Simulation summary

Q: What does r²SCAN give for Cr₂Pd₈Si [Immm, no. 71]?
A: The plasma frequency is 2.48 eV, the rms Fermi velocity is 2.34 ×10⁵ m/s, the resistivity times mean free path is 21.2 ×10⁻¹⁶ Ω m², the lowest plasma frequency is 2.25 eV, the highest plasma frequency is 2.88 eV and the resistivity times mean free path along best axis is 18.1 ×10⁻¹⁶ Ω m².

Q: What does r²SCAN give for La₃Cu₂Sn₄ [C2/m, no. 12]?
A: The permittivity at 633 nm (ε1) is 3.2 and the permittivity at 633 nm (ε2) is 21.

Task: estimate the r²SCAN result for EuHo₂S₄ [Pnma, no. 62].
Answer: mean electron mass 0.64 electron masses

Q: What does r²SCAN give for Sc(O2)(PO4) [P21/c]?
A: The mean Bader charge (Sc) is 2.17 e, the mean Bader charge (P) is 3.92 e and the mean Bader charge (O) is -1.02 e.

Task: estimate the r2SCAN+rVV10 result for Ba₂Sr₅Bi₃P₂ [I4/mmm, no. 139].
Answer: permittivity at 633 nm (ε1) 11 and permittivity at 633 nm (ε2) 3.0

Q: What does r²SCAN give for KCaH₃ [Pnma, no. 62]?
A: The hole mass (along a) is 15 m_e, the hole mass (along b) is 21 m_e and the hole mass (along c) is 26 m_e.

Task: estimate the r²SCAN result for Ca₇Pd₄Sn₁₃ [P4/m, no. 83].
Answer: mean Bader basin volume (Ca) 15.3 Å³, mean Bader basin volume (Pd) 24.1 Å³ and mean Bader basin volume (Sn) 31.4 Å³

Q: What does r²SCAN give for MgAl₅ [P1, no. 1]?
A: The plasma frequency is 10.02 eV, the rms Fermi velocity is 13.0 ×10⁵ m/s, the resistivity times mean free path is 6.64 ×10⁻¹⁶ Ω m², the lowest plasma frequency is 9.70 eV, the highest plasma frequency is 10.44 eV and the resistivity times mean free path along best axis is 6.16 ×10⁻¹⁶ Ω m².

Task: estimate the r²SCAN result for ScZrPd [Cmcm, no. 63].
Answer: volume 19 Å³ per atom

Q: What does r²SCAN give for Sr₂GaGe₆ [C2/m, no. 12]?
A: The plasma frequency is 2.61 eV, the rms Fermi velocity is 5.74 ×10⁵ m/s, the resistivity times mean free path is 44.1 ×10⁻¹⁶ Ω m², the lowest plasma frequency is 1.40 eV, the highest plasma frequency is 3.52 eV and the resistivity times mean free path along best axis is 26.5 ×10⁻¹⁶ Ω m².

Task: estimate the r2SCAN+rVV10 result for Cs₂Na₂NpS₄ [C2/m, no. 12].
Answer: electron density of states mass 7.6 m_e, effective density of conduction states at 300 K 5.2e+20 per cm³, distance to the next conduction band of its spin 0.02 eV, hole mass 4.9 m_e, hole density of states mass 5.0 m_e and effective density of valence states at 300 K 2.8e+20 per cm³

Task: estimate the HSE06 result for RaMgBiH [P3m1].
Answer: calculated band gap 2.0 eV